DFT results

trigonal ordered Ga0.75Al0.25As [P3m1] by r²SCAN => a-axis length 3.997 Å, lattice constant c 13.17 Å, calculated density 4.881 g/cc, ⟨dNN⟩ 2.452 Å, shortest Al–neighbor distance in the first coordination shell 2.449 Å, distance from aluminum to the furthest atom in its first coordination sphere 2.467 Å